Computed values

- L10 CoPt (P4/mmm), +2% uniaxial strain along [001]: r²SCAN average transverse strain -0.542 %
- trigonal Pt₃Ag₂Cu (P3̄m1, #164), uniaxially strained by -1% along [112̄0]: r²SCAN average transverse strain 0.317 %
- tetragonal Sn₂PbSi (I4̄2d, #122), uniaxially strained by +1% along [110]: r²SCAN average transverse strain -0.253 %
- B2AsSb (P-4m2), -0.75% uniaxial strain along [001]: r²SCAN average transverse strain 0.164 %
- MgMoN2 (P63/mmc), +1% uniaxial strain along [0001]: r²SCAN average transverse strain -0.116 %
- Sb2Se2Te (R3m), -2.4% uniaxial strain along [1-100]: r2SCAN+D3(BJ) average transverse strain 0.788 %
- tetragonal AgZn₂GaSe₄ (I4̄2m, #121), uniaxially strained by -2.4% along [110]: HSE average transverse strain 0.759 %
- In3Al4P7 (R3m), +1.2% uniaxial strain along [1-100]: GGA-PBEsol average transverse strain -0.322 %
- chalcopyrite CuAlSe2 (I-42d), +1.5% uniaxial strain along [110]: HSE average transverse strain -0.437 %
- ZrMoN (P4/nmm), +0.5% uniaxial strain along [110]: r²SCAN average transverse strain -0.116 %
- Ti8Fe2ZnCd (I4/mmm), -0.75% uniaxial strain along [001]: r²SCAN average transverse strain 0.246 %
- rhombohedral BeHgZn₂S₄ (R3m, #160), uniaxially strained by -1.5% along [11̄00]: r²SCAN average transverse strain 0.447 %
- trigonal Na₂PdC₂ (P3̄m1, #164), uniaxially strained by -3.6% along [0001]: HSE average transverse strain 0.804 %
- tetragonal Hf₂GeN₄ (I4̄2d, #122), uniaxially strained by +1.2% along [001]: r²SCAN average transverse strain -0.277 %
- Ta3AlC2 (P63/mmc), +1% uniaxial strain along [1-100]: r²SCAN average transverse strain -0.234 %
- tetragonal Si₃CGe₂ (I4̄m2, #119), uniaxially strained by -1.2% along [110]: r²SCAN average transverse strain 0.315 %
- tetragonal AlB₂N₂P (I4̄m2, #119), uniaxially strained by -1.5% along [001]: r²SCAN average transverse strain 0.401 %
- beta-BeO, uniaxially strained by -1% along [110]: HSE average transverse strain 0.188 %
- hexagonal MnIn (P6/mmm, #191), uniaxially strained by -2% along [112̄0]: r²SCAN average transverse strain 0.412 %
- rhombohedral In₅NP₄ (R3m, #160), uniaxially strained by -3% along [0001]: r²SCAN average transverse strain 0.800 %
- hexagonal CsY₂TlSe₄ (P6̄m2, #187), uniaxially strained by -1% along [0001]: r²SCAN average transverse strain 0.260 %
- Pt3Au2Cu (P-3m1), -1.5% uniaxial strain along [1-100]: r²SCAN average transverse strain 0.547 %
- tetragonal Cs₂HgGeSe₄ (I4̄2m, #121), uniaxially strained by -2.4% along [110]: r²SCAN average transverse strain 0.835 %
- ReB2-type RuB2 (P63/mmc), +1% uniaxial strain along [0001]: r²SCAN average transverse strain -0.250 %
- Sc6O (P-31m), -4.5% uniaxial strain along [0001]: r²SCAN average transverse strain 1.004 %
- tetragonal RhAg₄ (I4/m, #87), uniaxially strained by -2.4% along [001]: r²SCAN average transverse strain 1.067 %
- rhombohedral In₇As₂Sb₅ (R3m, #160), uniaxially strained by +1.5% along [112̄0]: GGA-PBEsol average transverse strain -0.477 %
- trigonal Al₃P₂Sb (P3m1, #156), uniaxially strained by -2.4% along [112̄0]: r²SCAN average transverse strain 0.561 %
- Al5AsSb4 (R3m), +3% uniaxial strain along [1-100]: HSE average transverse strain -0.697 %
- trigonal B₃PAsSb (P3m1, #156), uniaxially strained by -0.8% along [0001]: r²SCAN average transverse strain 0.090 %
- chalcopyrite CuInSe₂ (I4̄2d, #122), uniaxially strained by +1.6% along [110]: r²SCAN average transverse strain -0.511 %
- Ga2PSb (P3m1), -0.5% uniaxial strain along [1-100]: r²SCAN average transverse strain 0.106 %